1. amorphous oxide with a metal composition of In:Ga:Zn = 1:1:2, O atom (neighbours Ga at 1.86 Å (which has 4 O), In at 2.10 Å (5 O), In at 2.11 Å (4 O); 3.51 Å from the defect) at an O vacancy (charge +1; the missing O was bonded to 1 In, 1 Ga and 2 Zn; nearest metals Zn at 1.8 Å, In at 2.0 Å, Zn at 2.3 Å, Ga at 2.5 Å and Zn at 3.2 Å): LAK on r2SCAN geometries (remark: not checked against measurements; a learned potential made the glass; it may ionize in a larger cell; this form is never the stable one in HSE06) isotropic component of the ¹⁷O hyperfine tensor -68.2 MHz, smallest-magnitude principal value of the ¹⁷O hyperfine tensor -59.7 MHz, intermediate-magnitude principal value of the ¹⁷O hyperfine tensor -60.2 MHz, ¹⁷O HFC tensor principal value of greatest magnitude -84.7 MHz
2. carbon in Fd-3m, substitutional mercury dopant (Hg_C), net spin 1 μB at charge -1 and 0 μB at charge -2: DD-r2SCAN ΔQ in the one-dimensional configuration coordinate diagram (-1/-2) 0.85 amu^½ Å, largest atomic displacement between the -1 and -2 charge states 0.05 angstrom
3. acid attack by aqueous H3O⁺ on the silicon nitride model cluster Si(NH2)F2-NHSiH3 with hydrolysis of its Si–N bond, 3 further explicit waters, etchant at 1 mol/L, associative path: PBE0-D3(BJ)/SMD//B3LYP-D4 (remark: this method missed its lab check; probably overstates the barrier, as another protonated group would leave first; ωB97M-V's Si-N barriers are far below those from measured etch rates) activation free energy at 25 °C (largest rise from the reactants or any earlier minimum) 41.7 kJ mol⁻¹, log10 of the pseudo-first-order Eyring rate constant per bond in s⁻¹ at 25 °C and 1 mol/L etchant 5.5
4. gas-phase TaCl3(NH2) fragmenting into TaCl2(NH2) and atomic chlorine: PBE0-D3(BJ)//ωB97X-D3(BJ) (remark: not checked against measurements; a ground state's spin is unsure) bond strength (BDE, 0 K) 4.51 eV
5. Hf0.5Zr0.5O2 (polar orthorhombic Pca2₁) doped with Cd on 6.25% of the cation sublattice and charge-balanced by vacancies on 3.12% of O sites, stress-free, one quasi-random Hf15Zr15Cd2O62 cell: r2SCAN+rVV10 average effective coordination number of Cd 5.5, mean bond length around Cd 2.277 angstrom, average effective coordination number of Hf 6.6, mean bond length around Hf 2.125 angstrom, average effective coordination number of Zr 6.5, mean bond length around Zr 2.140 angstrom
6. initially bare α-quartz SiO2(0001), closed by siloxane bridges, after replacing 2.8 O per nm² by 2 F each, reaction O(surface) + F2(g) → 2 F(surface) + 1/2 O2(g), 1.44 nm² cell: rev-vdW-DF2//r2SCAN+rVV10 (remark: not checked against measurements; a rebuilt layer, which a real surface needn't reach) mean energy change of the reaction on going from zero to this coverage -4.27 eV
7. m-hafnium(IV) oxide, interstitial hafnium (Hf_i), charge +3, spin 1/2, about C1 symmetry, nucleus: O with 4 Hf at 2.02 to 2.23 Å, 2.02 Å from the atom with the most spin: PBEsol on HSE06 geometries ¹⁷O Fermi contact term -0.32 MHz, anisotropic ¹⁷O hyperfine coupling constant b (A∥ = a + 2b) -4.02 MHz, ¹⁷O quadrupolar coupling constant C_Q -2.08 MHz, atomic spin population (Voronoi partitioning) 0.034 electrons
8. freestanding (100)-oriented rutile TiO2 (P42/mnm) film 6 cation layers thick, 2×2 cell, with 8 H2O taken up on each face per 54 Å² cell: LDA on r2SCAN+rVV10 geometries (remark: not checked against measurements; these methods wrongly put other TiO2 phases below rutile) total energy referenced to the bulk P42/mnm rutile phase and isolated H2O molecules (T = 0 K) -495.9 meV per cation
9. amorphous In-Ga-Zn oxide (In:Ga:Zn = 3:1:2), O atom (bonded to 2 Ga and 2 Zn; 3.14 Å from the defect) at an O vacancy holding two H (charge +2; as one H on metal and a hydroxyl; the missing O was bonded to 2 In and 1 Ga; nearest metals In at 2.1 Å, In at 2.4 Å, Ga at 2.4 Å, Ga at 3.2 Å and Zn at 3.5 Å): LAK on r2SCAN geometries (remark: such values missed their lab check; a learned potential made the glass) nuclear quadrupole coupling constant C_Q of ¹⁷O -2.91 MHz
10. IGZO in R3m, cadmium-for-indium substitution (Cd_In), in the growth that favours it most, with chemical potentials relative to the elements of -1.54 eV for Cd and -2.98 eV for In: r2SCAN with HSE06 band edges (remark: not checked against measurements) E_form at the VBM (q = +1) 2.66 eV, E_form at the VBM (q = -1) 2.80 eV, E_form (E_F at midgap) 1.29 eV
11. Bi_4 on monolayer h-BN, unreacted with the surface: PBEsol (remark: the same calculation in r2SCAN+rVV10 missed its lab check) energy of the heaped or upright form less the flat-lying form -1.87 eV
12. bixbyite diindium trioxide, carbon-for-oxygen substitution (C_O), charge -1, 1 unpaired electron, no free-carrier scattering, 1e20 defects/cm³: r2SCAN + T-matrix and Boltzmann transport (remark: this method missed its lab check on dopants that give free carriers; the defect's scattering is probably a little low; leaves out scattering by the defect's spin or reorientation; the change in the bonds probably reaches beyond the atoms calculated) phonon thermal conductivity at 300 K with mean free paths limited to 20 nm by boundary scattering 3.56 W/m·K, phonon thermal conductivity at 300 K with mean free paths limited to 100 nm by boundary scattering 5.80 W/m·K, phonon thermal conductivity at 300 K with mean free paths limited to 1000 nm by boundary scattering 9.64 W/m·K
13. an isolated pair of neutral V and Nb atoms, lowest electronic state found, spin-unrestricted: scalar-relativistic r2SCAN expectation value of the S² operator with the atoms 0.6 Å apart 0.00, expectation value of the S² operator with the atoms 0.7 Å apart 0.00, expectation value of the S² operator with the atoms 0.8 Å apart 0.01, expectation value of the S² operator with the atoms 0.9 Å apart 0.00, expectation value of the S² operator with the atoms 1 Å apart 0.00, expectation value of the S² operator with the atoms 1.1 Å apart 0.00
14. H–Si(100)(2×1) with one Si–H bond per dimer atom, band of the Mo-Cl stretch of Cl bonded to Mo (mixed with the motion of the slab's own bonds; one mode per cell) at the reacting site after the step Si-H* + MoCl5 → Si-MoCl4* + HCl, 1.2 nm² cell: PBEsol (remark: not checked against measurements; the product may have lower forms; less sure, as it couples to atoms that were held) I_IR per cell (E ⊥ surface) 0.1 km/mol
15. gaseous ZrCl3(OSiMe3), name: trichloro(trimethylsiloxo)zirconium: ωB97X-D3(BJ) energy of zero-point vibrations 3.257 eV
16. gaseous tetramethoxygermane (Ge(OMe)4), Ge atom (bonded to 4 O), isolated molecule: RPBE ΔSCF on r2SCAN+rVV10 geometries (remark: a 3p hole stands in for the 3d one) Ge 3d5/2 XPS binding energy on the vacuum scale with single-line experimental calibration 37.27 eV, Ge 3d5/2 XPS peak shift in binding energy, referenced to Ge with 4 bonded H neighbours in GeH4 vapour 0.42 eV
17. amorphous Ga-Zn-O with Ga:Zn = 1:2, O atom (neighbours Ga at 1.82 Å (which has 4 O), Zn at 1.92 Å (4 O), Zn at 1.93 Å (4 O); 2.99 Å from the defect) at an O vacancy (charge 0; the missing O was bonded to 4 Zn; nearest metals Zn at 1.5 Å, Zn at 1.5 Å, Zn at 1.8 Å, Ga at 2.9 Å and Zn at 3.0 Å): r²SCAN (remark: not checked against measurements; a learned potential made the glass; with the core hole its sign may differ) O 1s binding energy shift without final-state effects, relative to the O average in the defect-free film -0.78 eV, O 1s binding energy shift without final-state effects, relative to the same atom in the absence of the defect -0.68 eV
18. α-Al2O3 in R-3c, F on O's site next to interstitial H, charge -2, C1 symmetry, local vibrational mode: the 3rd highest of 3, a bend or wag of H across its bonds to Al and Al: r²SCAN ω_harm 1003 cm-1, harmonic vibrational frequency (80-site supercell, single k-point) 1010 cm-1
19. dinickel silicide (100) in Pnma, outer planes as cut: Si/Si/Ni/Ni at depths of 0.0/0.4/0.6/1.2 Å, axes: 5.0 × 3.7 × 7.0 Å: optB88-vdW//rev-vdW-DF2 (remark: not checked against measurements) surface energy γ (at mid-range chemical potentials) 2.1 J/m2
20. Hf2Ni3Si4 in Cmce, r2SCAN structure, axes a < c < b: LAK ballistic conductance per unit area across the (111) plane 0.415 ×10¹⁵ S/m²
21. clean Ru(0001), full inhibitor layer of CF3COOH (bound by CF3COOH → C2O2F3* + ½ H2), 1.57 nm² cell, 6.3 molecules per nm²: r2SCAN+rVV10 (remark: this method missed its lab check on layers' densities and losses) mean per-molecule reaction energy (ΔE) -1.68 eV, reaction energy for refilling the vacancy left by the most weakly bound molecule -0.92 eV
22. free pair of neutral chromium and molybdenum atoms, lowest electronic state found, head-on collision, by centre-of-mass energy: scalar-relativistic LDA (remark: not checked against measurements) turning-point distance for a collision energy of 1 eV 1.437 angstrom, turning-point distance for a collision energy of 3 eV 1.400 angstrom, turning-point distance for a collision energy of 10 eV 1.312 angstrom, turning-point distance for a collision energy of 30 eV 1.178 angstrom, turning-point distance for a collision energy of 100 eV 0.982 angstrom, turning-point distance for a collision energy of 300 eV 0.791 angstrom
23. free pair of neutral gallium and indium atoms, lowest electronic state found, positive if the In end is positive: scalar-relativistic r2SCAN permanent dipole moment (PDM) at R = 0.3 Å -0.99 D, permanent dipole moment (PDM) at R = 0.35 Å 0.56 D, permanent dipole moment (PDM) at R = 0.4 Å -1.88 D, permanent dipole moment (PDM) at R = 0.45 Å -1.64 D, permanent dipole moment (PDM) at R = 0.5 Å -1.00 D, permanent dipole moment (PDM) at R = 0.6 Å -1.75 D
24. CH3C(a) → CH3(a) + C(a), CoSi(100), Co/Si termination: RPBE//rev-vdW-DF2 activation energy from the adsorbed reactant 2.17 eV